Simulation summary

Calculations on Na2VCS [P-6m2] with RPBE yield a magnetization M of 0.27 μ_B/atom.